| formula | symmetry | method | result |
|---|---|---|---|
| ordered NiSi₀.₇₅Ge₀.₂₅ | Pm, monoclinic | MACE-MPA-0 (machine-learned potential) | modulus of rigidity (Hill average) 70.30 GPa; Hill-averaged Young's modulus 183.5 GPa; Hill-averaged Poisson ratio 0.305 |
| InN | F-43m | MACE-MPA-0 (machine-learned potential) | modulus of rigidity (Hill average) 46.89 GPa; Hill-averaged Young's modulus 123.4 GPa; C11 147.2 GPa; C12 93.87 GPa; C44 68.39 GPa; Hill-averaged Poisson ratio 0.316 |